Simulation summary

1. VCl4·HN(CH3)2 adduct preceding gas-phase protolysis to V(N(CH3)2)Cl3 and HCl, spin multiplicity 2: ωB97M-V//ωB97X-D3(BJ) (remark: not checked against measurements) enthalpy change from the free reactants at 298 K -86.1 kJ/mol
2. GaAs(110) with OH on every surface Ga and H on every surface As, one per atom, reaction O-H* + TiCl4 → O-TiCl3* + HCl (first ligand exchange), 1.35 nm² slab cell: ωB97M-V//r2SCAN+rVV10 (remark: r2SCAN+rVV10 missed its lab check on barriers; a lower path may exist) forward reaction barrier from the adsorbed state 0.75 eV, ΔE_TS with reactants at infinite separation as reference -0.47 eV, ΔE‡_rev (adsorbed products) 0.61 eV, maximum uphill energy along the full pathway through desorption, from any state to any later one 0.75 eV
3. monoclinic ZrO2 (space group P21/c), S on O's site, charge -1, spin 1/2, on the O site with 3 Zr at a mean 2.09 Å, about C1 symmetry, nucleus: Zr with 7 O at 2.07 to 2.28 Å, 3.17 Å from the atom with the most spin: DD-PBE0 on HSE06 geometries (remark: hardly checked against measurements for such a metal; much of the isotropic part may be the PAW potential's error; the isotropic part is numerically unsure by about 3 MHz; the orbital term is left out, and may be large; the isotropic part lacks core polarization) isotropic ⁹¹Zr HFCC 31.7 MHz
4. H in-diffusion saddle point for the mixed Si–Ti termination of Ti5Si3(0001), 10.4×10¹⁴ H atoms/cm² adlayer (5 per cell), weakest-bound atom, others on the surface, between most stable sites at ≤ 2.15 Å and 2.15–4.3 Å depth: rev-vdW-DF2 magnitude of the largest host-atom displacement from all H in the simulation cell 0.25 Å, total strain energy of the substrate in the simulation cell, arising from all its H atoms 0.32 eV
5. α-cristobalite SiO2(101) slab bearing 4.9 single silanols (≡Si-OH) per square nanometer of surface, band of the Si-O stretch of OH bonded to Si (mixed with the motion of the slab's own bonds; bend of OH bonded to Si; 7 modes per cell) at the reacting site before the step Hf-O-H* + HfCl4 → Hf-O-HfCl3* + HCl (earlier: HfCl4 binds at O-H and loses Cl as HCl, then H2O replaces the grafted group's Cl with OH, releasing HCl (three times)), lateral cell size 1.6 nm²: rev-vdW-DF2 average bond length for the stretching mode 1.634 Å
6. TiC (space group Fm-3m), Ge on C's site, rich limits set by the pure elements or spontaneous vacancies, ignoring other compounds: optB86b-vdW on r2SCAN geometries (remark: not checked against measurements) solution energy of Ge under Ti-rich conditions, relative to bulk Ge 2.63 eV, solution energy of Ge under C-rich conditions, relative to bulk Ge 3.49 eV
7. monoclinic HfO2 (space group P21/c, No. 14), interstitial Cu complexed with a N dopant on an O site, charge -1, spin 1/2, on the O site with 4 Hf at a mean 2.20 Å, about C1 symmetry, nucleus: Hf with 7 O at 2.07 to 2.29 Å and 1 Cu at 2.68 Å, 2.68 Å from the atom with the most spin: HSE (remark: hardly checked against measurements for such a metal; this charge is never the stable one; the orbital term is left out, and may be large; the isotropic part lacks core polarization) principal component of A(¹⁷⁷Hf) with the smallest absolute value 27.6 MHz, ¹⁷⁷Hf HFC principal value A_ii (second largest in magnitude) 31.3 MHz, largest-magnitude principal value of the ¹⁷⁷Hf hyperfine tensor 54.1 MHz
8. underdense amorphous InGaZnO4 of density 4.75 g/cm³, Ga atom (neighbours O at 1.86, 1.89 and 1.90 Å; H at 1.57 Å; nearest metal In at 3.00 Å; 1.57 Å from the defect) at an O vacancy holding one H (charge -1; as H on metal; the missing O was bonded to 2 In, 1 Ga and 1 Zn; nearest metals In at 1.7 Å, Ga at 2.0 Å, In at 2.4 Å, Zn at 2.7 Å and Zn at 3.4 Å): LAK ΔSCF on r2SCAN geometries (remark: not checked against measurements; a learned potential made the glass; it may ionize in a larger cell; metals trap two of the electrons, and in HSE06 such forms are almost never as stable as charge +1; without the cell's charged background, about 0.2 eV higher per unit of positive charge) Ga 2p core-level binding energy shift relative to the Ga average in the defect-free film 0.12 eV
9. amorphous indium gallium oxide with an atomic In:Ga ratio of 1:1, In atom (bonded to 5 O; 3.75 Å from the defect) at an O vacancy with one H 3.0 Å away (charge +1; as H on metal; the missing O was bonded to 2 In and 2 Ga; the metals nearest to the vacant site are In at 2.2 Å, Ga at 2.4 Å, Ga at 2.4 Å, In at 2.8 Å and Ga at 3.4 Å): HSE06 on r2SCAN geometries (remark: such values missed their lab check, which had only other elements; a learned potential made the glass; the sign means little, as η is near 1) ¹¹⁵In quadrupole coupling C_Q (eQV_zz/h) -287 MHz
10. Be-Ge codoped zincblende GaN with 16.7% and 16.7% of the cations replaced, respectively, zero external stress, random alloy modelled by one Ga32Be8Ge8N48 SQS: GGA-PBEsol (remark: not checked against measurements) unit-cell edge length a 4.404 Å
11. thermal atomic layer deposition of CoSi2 from CoCl2, followed by SiHCl3 and then H2, on the mixed Co/Si-terminated CoSi2(110) surface, doses: 10 Pa for 2 s then 100 Pa for 10 s then 100 Pa for 10 s, with 5 s purges: a mean-field microkinetic model on rev-vdW-DF2 (worse than guessing on published processes) (remark: this model missed its lab check; growth may be false or begin too cold, as the functionals may put it too far downhill; growth from the precursor alone may be false; some by-products' volatility is assumed; self-limited growth, off the film's composition; growth may be false, as a reactant would probably just condense) net Co growth per cycle at 100 °C 3.7 atoms/nm², net Si growth per cycle at 100 °C 0.0085 atoms/nm², net Co growth per cycle at 200 °C 12 atoms/nm², net Si growth per cycle at 200 °C 6.7 atoms/nm²
12. boron at the Σ13 (320) symmetric tilt boundary about the [001] axis in fcc copper, interstitial solute, areal density 1.45 nm⁻²: PBEsol + Landauer transport (remark: the same calculation in r2SCAN missed its lab check on pure metals' clean boundaries; may not be converged) RA_doped − RA_clean 0.057 fΩ m², RA product 0.173 fΩ m², R̄ 16.8 %, Landauer conductance per unit cross-sectional area 0.9707 ×10¹⁵ S/m²
13. clean Mo(110), band of the umbrella of CH3 bonded to Si (one mode per cell) at the reacting site after the step SiHMe3 → SiMe3* + H*, lateral cell size 1.1 nm²: r2SCAN+rVV10 (remark: such values missed their lab check in r2SCAN+rVV10; the product may have lower forms) vibrational frequency in the harmonic approximation 1245 cm^-1, harmonic frequency with H replaced by D 972 cm^-1
14. GaSb cluster model GaCl2(H2O)-SbH2 in the intermediate state of its Ga–Sb bond-breaking reaction with OH⁻ in water, 3 further explicit waters, etchant at 1 mol/L, hydrolysis; at this point: with the bond broken and no new group other than water on the metal: ωB97M-V/SMD//B3LYP-D4 net atomic charge of the gallium centre from intrinsic atomic orbitals 1.07 e, charge of the departing Sb atom in the intrinsic atomic orbital basis -0.51 e
15. Si(111), with one OH on each top Si atom, etch step (*Si)3Si(OH) + HF(g) → (*Si)2SiF(OH) + *SiH (HF breaking the Si-Si back bond), 1.15 nm² cell: HSE06-D3(BJ)//r2SCAN+rVV10 with a CCSD(T) cluster correction (remark: not checked against measurements) E_ads of the reactant (negative if bound) -0.67 eV, ΔE (separated reactants → product) -0.68 eV
16. wurtzite GaN (space group P63mc, No. 186), Li dopant on a Ga site complexed with a Fe dopant on a Ga site, charge 0, spin 5/2, about C1 symmetry, nucleus: Li with 4 N at 1.93 to 2.30 Å, part of the defect, 3.17 Å from the atom with the most spin: PBEsol on HSE06 geometries (remark: the ground state is unsure; may be spin-contaminated; not a gapped ground state in this method) isotropic HFCC of ⁷Li -0.66 MHz, ⁷Li dipolar hyperfine coupling T (A∥ = a_iso + 2T) -0.50 MHz, net spin within the atom's Voronoi cell 0.022 electrons
17. Al(CH3)3 coadsorbed with acac on Ru(0001) (acac preadsorbed at 2.5 nm⁻²), 1.59 nm² cell, acac: acetylacetonate: r2SCAN+rVV10//rev-vdW-DF2 (remark: the same calculation in rev-vdW-DF2 missed its lab check on clean surfaces; an adsorbed state may be short-lived; the clean surface's cell may differ in width; it binds differently on the clean surface) ΔE_ads relative to the clean surface (positive = weaker adsorption) 1.10 eV
18. aqueous oxidation of the Si-Si bond of SiF3-SiH2PH2 (a cluster model of phosphorus-doped silicon) by H2O2, stepwise oxidation mechanism, 3 additional explicit waters, etchant concentration 1 mol/L: ωB97M-V/SMD//B3LYP-D4 (remark: this method missed its lab check) electronic energy ΔE of the product complex referenced to the free reactants -590.2 kJ/mol
19. S adatom on a freestanding 1T-phase PtSe2 monolayer: rev-vdW-DF2 ground-state charge for electron chemical potential at midgap 0.00 e
20. dangling bond of O3≡Si• type near the SiO2/Si0.75Ge0.25(110) interface (Si0.75Ge0.25 strained to Si), 4.3 Å into the amorphous SiO2 from interface 2, total charge 0, reaction: Si-H + H2O → Si-OH + H2: r²SCAN (remark: one path at one site in one model; may include a change elsewhere in the stack; not checked against measurements) E_IS − [E(neutral passivated site) + E(H2O, gas)] 0.33 eV, saddle-point energy measured from the neutral passivated site and a gas-phase H2O molecule at infinite separation 1.21 eV, relative energy of the final state (zero = neutral passivated site alone + H2O gas) -0.91 eV
21. the reaction H2O* + O* → 2 OH* on Al/Rh-terminated RhAl(110) precovered with 6.9 Al(CH3) per nm², 1.01 nm² cell: optB88-vdW//rev-vdW-DF2 (remark: the same calculation in rev-vdW-DF2 missed its lab check on clean surfaces' barriers; the surface itself rearranges; the layer rearranges into a higher form than its reference, and a lower one may exist; an adsorbed state may be short-lived) reverse reaction barrier with respect to separately adsorbed products 1.27 eV
22. cristobalite-like GeSe2 (space group I-42d, No. 122), Ce dopant on a Ge site: r2SCAN+rVV10 (remark: this charge state isn't settled) nearest-neighbour Ce–Se distance, charge state -3 2.83 Å, Ce off-site displacement, q = -3 0.32 Å
23. one Re atom on suspended single-layer 1H-MoTe2 with one O substituting for Te on the upper side, adsorption site on approach from below: r2SCAN+rVV10 Bader charge of Re 0.15 e, site-projected moment of Re (Hirshfeld scheme) 0.52 μB, total magnetisation 1 μB, closest Re–Mo distance 2.19 Å, closest Re–Te distance 2.55 Å
24. the gas-phase ion-pair formation e⁻ + Sc(NH2)(OiPr)2 → Sc(NH2)(OiPr)⁺ + OiPr⁻ + e⁻: PBE0-D3(BJ)//ωB97X-D3(BJ) (remark: not checked against measurements) thermodynamic threshold energy at 0 K 8.85 eV